## Sr6ZrTi3Tc2O18 (C2/m, No. 12)
r2SCAN+U results
spin-spiral stabilization energy relative to the most stable collinear configuration: 2.1 meV per magnetic atom
spin-spiral rotation angle per unit length: 160 ° per nm
spin-spiral wavelength λ: 23 Å
deviation from collinearity of the nearest mutually rotated spins in the spin spiral: 89 deg

## CuFeSc2O5 (P-6m2, No. 187)
r2SCAN+U results
spin-spiral stabilization energy relative to the most stable collinear configuration: 16.3 meV per magnetic atom
spin-spiral rotation angle per unit length: 749 ° per nm
spin-spiral wavelength λ: 5 Å
deviation from collinearity of the nearest mutually rotated spins in the spin spiral: 60 deg

## Hf2FeAs2 (P63/mmc, No. 194)
r2SCAN results
spin-spiral stabilization energy relative to the most stable collinear configuration: 0.0 meV per magnetic atom
spin-spiral rotation angle per unit length: 0 ° per nm
deviation from collinearity of the nearest mutually rotated spins in the spin spiral: 0.00 deg

## Sr3MnO4 (Pmn21)
r2SCAN results
spin-spiral stabilization energy relative to the most stable collinear configuration: 7.9 meV per magnetic atom
spin-spiral rotation angle per unit length: 373 ° per nm
spin-spiral wavelength λ: 10 Å
deviation from collinearity of the nearest mutually rotated spins in the spin spiral: 68 deg

## Fr2BiCu3F11 (Cm, No. 8)
r2SCAN+U results
spin-spiral stabilization energy relative to the most stable collinear configuration: 0.0 meV per magnetic atom
deviation from collinearity of the nearest mutually rotated spins in the spin spiral: 0.00 deg
spin-spiral rotation angle per unit length: 0 ° per nm

## Ca4VO5 (C2/m, No. 12)
r2SCAN results
spin-spiral stabilization energy relative to the most stable collinear configuration: 0.0 meV per magnetic atom
deviation from collinearity of the nearest mutually rotated spins in the spin spiral: 0.00 deg
spin-spiral rotation angle per unit length: 0 ° per nm

## orthorhombic MnNiGe
r2SCAN results
spin-spiral stabilization energy relative to the most stable collinear configuration: 0.0 meV per magnetic atom
spin-spiral rotation angle per unit length: 0 ° per nm
deviation from collinearity of the nearest mutually rotated spins in the spin spiral: 0.00 deg
proportion of the spin-twist energy penalty cancelled by competing interactions: 100 %

## Hf2Mn2CoGa (C2/m, No. 12)
r2SCAN results
spin-spiral stabilization energy relative to the most stable collinear configuration: 0.0 meV per magnetic atom
spin-spiral rotation angle per unit length: 0 ° per nm
deviation from collinearity of the nearest mutually rotated spins in the spin spiral: 0.00 deg
proportion of the spin-twist energy penalty cancelled by competing interactions: 35 %

## Co3Ni (P63/mmc, No. 194)
r2SCAN results
spin-spiral stabilization energy relative to the most stable collinear configuration: 0.0 meV per magnetic atom
proportion of the spin-twist energy penalty cancelled by competing interactions: 5 %
deviation from collinearity of the nearest mutually rotated spins in the spin spiral: 0.00 deg
spin-spiral rotation angle per unit length: 0 ° per nm

## γ-nickel orthosilicate
r2SCAN+U results
spin-spiral stabilization energy relative to the most stable collinear configuration: 0.7 meV per magnetic atom
spin-spiral rotation angle per unit length: 349 ° per nm
spin-spiral wavelength λ: 10 Å
deviation from collinearity of the nearest mutually rotated spins in the spin spiral: 70 deg

## Mn2CuAl (Fm-3m, No. 225)
r2SCAN results
spin-spiral stabilization energy relative to the most stable collinear configuration: 12.9 meV per magnetic atom
spin-spiral rotation angle per unit length: 234 ° per nm
spin-spiral wavelength λ: 15 Å
deviation from collinearity of the nearest mutually rotated spins in the spin spiral: 57 deg

## Mg11V5O16 (P4/mmm, No. 123)
r2SCAN+U results
spin-spiral stabilization energy relative to the most stable collinear configuration: 0.0 meV per magnetic atom
proportion of the spin-twist energy penalty cancelled by competing interactions: 0.00 %
deviation from collinearity of the nearest mutually rotated spins in the spin spiral: 0.00 deg
spin-spiral rotation angle per unit length: 0 ° per nm